compound; space group; case; functional; remark; result
monoclinic W2ScAgO8; C2/c; evaluated at temperature T = 600 K; r²SCAN; -; "κ_ph 2.1 W/mK; isotopically pure lattice thermal conductivity 2.1 W/mK; lattice contribution to the thermal conductivity with 100 nm grains 1.9 W/mK; lattice heat diffusivity 0.68 mm²/s; isochoric heat capacity Cv 3.09 MJ/(m³ K); C_v-weighted anharmonic phonon linewidth as % of frequency 4.9"
monoclinic vanadium diphosphide; C2/m; -; r²SCAN+SOC; The undoped crystal's own electrons and holes change the coefficient by 10 μV/K or more up to 10²¹ per cm³ at 300 K, up to 10²¹ at 600 K and up to 10²¹ at 900 K, and the second set's often at heavier doping and lower temperature too. Those values, of which some even have their sign reversed, hang on the overlap, and on giving electrons and holes the same relaxation time. r2SCAN can close a real gap. HSE06 gives these bands no gap; "300 K intrinsic carrier concentration 2.4e+20 cm⁻³; 600 K intrinsic carrier concentration 3.6e+20 cm⁻³; 900 K intrinsic carrier concentration 5.5e+20 cm⁻³"
tetragonal In2Rh4MgY; P4/mmm; -; r²SCAN; -; "mean Y on-site force constant 169 N/m; mean Mg on-site force constant 96 N/m; mean Rh on-site force constant 124 N/m; mean In on-site force constant 150 N/m"
Sc3As2S; Immm; -; r²SCAN; -; "distance between the nearest scandium and sulfur atoms 2.69 Å; distance between the nearest scandium and arsenic atoms 2.70 Å"
LiPN2; I-42d; -; r²SCAN; -; "formation energy relative to the convex hull 0.0 meV per atom; atomization energy per atom 4.60 eV atom⁻¹; calculated density 2.95 g cm⁻³"
spodiosite-type Ca2PO4Cl; -; n-type conduction; r²SCAN+SOC; -; "peak relaxation-time-normalized power factor at room temperature 3.0 ×10¹⁰ W/(m K² s); peak relaxation-time-normalized power factor at 600 K 8.1 ×10¹⁰ W/(m K² s); peak relaxation-time-normalized power factor at 900 K 14 ×10¹⁰ W/(m K² s)"
dysprosium ferrite orthoferrite; -; evaluated at temperature T = 300 K; r²SCAN+U; -; "third-order force as a percentage of the second-order force for classical thermal displacements 14; four-phonon percentage of the total scattering rate of heat-carrying phonons 9; percentage of lattice thermal conductivity from wave-like tunnelling 8"
monoclinic tantalum trisulphide; P2_1/m; -; r²SCAN+rVV10; -; "S–S nearest-neighbor distance 2.30 Å; distance between the nearest tantalum and sulfur atoms 2.45 Å"